Computed values

| compound | case | theory | remark | result |
|---|---|---|---|---|
| anatase-phase TiO2 in which 1 In and 1 V replace Ti atoms in a cell of 8 formula units | lowest arrangement found, stress-free, space group Cmm2 | r²SCAN+rVV10 | not checked against measurements | mean bond length of Ti 1.939 Å; shortest bond of Ti 1.816 Å; effective coordination number of Ti 5.8; largest displacement of Ti from its ideal site 0.15 Å; mean bond length of In 2.144 Å; shortest bond of In 2.077 Å |
| reaction MoO2Br2(g) + 10 SiH3Cl(g) → MoSi2(s) + SiBr2(g) + 5 SiCl2(g) + 2 SiO(g) + 15 H2(g) | - | optB88-vdW//rev-vdW-DF2 | this method missed its lab check, putting depositions too far uphill | electronic reaction energy 8.39 eV; reaction free energy with each gas at 1 bar (200 °C) 0.62 eV; reaction free energy with each gas at 1 bar (300 °C) -0.82 eV; reaction free energy with each gas at 1 bar (400 °C) -2.28 eV |
| low-density a-InGaZnO4 (ρ = 5.53 g/cm³) | O atom (bonded to 5 Zn; 2.52 Å from the defect) at interstitial H (charge -1; as H on metal; nearest metals Zn at 1.7 Å, Zn at 1.9 Å, Zn at 2.1 Å, Ga at 2.7 Å and Zn at 2.7 Å) | r²SCAN | such values missed their lab check; a learned potential made the glass; usually not the lowest form at this charge | quadrupole coupling C_Q of ¹⁷O 3.21 MHz; field-gradient asymmetry η 0.18 |
| P21/c monoclinic phase of ZrO2 with Ce dopants occupying 6.25% of cation sites | clamped to the polar phase's (001) plane at -2% biaxial strain, in its own lowest orientation, one quasi-random Zr30Ce2O64 cell | r²SCAN+rVV10 | - | mean Born effective charge of Ce 5.59 e; mean Born effective charge of Zr 5.35 e; mean Born effective charge of O -2.68 e |
| (101)-oriented α-cristobalite SiO2 with surface Si–H species at an areal density of 4.9 nm⁻² | reaction Si-H* + MoCl5 → Si-Cl* + MoHCl4, 1.63 nm² cell, gas at 10 Pa | transition-state theory on r²SCAN+rVV10 | this method missed its lab check on sticking probabilities | Arrhenius activation energy of the reaction from the adsorbed state (250 °C) 0.78 eV; log10 of the prefactor of the reaction from the adsorbed state in s⁻¹ (250 °C) 11.9; log10 of the rate constant of the reaction from the adsorbed state in s⁻¹ (250 °C) 4.4; log10 of the reverse rate constant in s⁻¹ (250 °C) 1.7; log10 of the reaction probability per collision (250 °C) -9.0 |
| ZrO2(-111) in the monoclinic phase, hydroxylated with 4.5 bridge-site OH per nm² | etch step *Zr + *OH + HF(g) + HF(g) → *Zr-F + HF(g) + H2O(g) (HF turning OH into H2O, with a second HF as the proton's relay), 1.33 nm² cell | HSE06-D3(BJ)//r²SCAN+rVV10 | not checked against measurements; no saddle was found; the barrier from the intact adsorbed state is unknown | overall barrier (largest rise from any state to a later one, desorption included) 1.89 eV |
| clean (110) surface of molybdenum | Cl atom (bonded to Mo, and to 3 Mo of the surface; one of 2 alike) of intact adsorbed MoCl5, coverage 0.89 per nm² | RPBE ΔSCF on r²SCAN+rVV10 geometries | its lab check passed, but had no case like this; may be in another magnetic state; at best metastable, as a reacted form is lower | core-level Cl 2p3/2 binding energy (from the Fermi level, calibrated to one measured line) 199.48 eV |
| CCHCC adsorbate on Ru(0001) | - | rev-vdW-DF2 | - | shortest bond from adsorbate C to surface Ru 1.95 Å; longest C-C bond length within the adsorbate 1.45 Å; C-H bond length within the adsorbate 1.09 Å |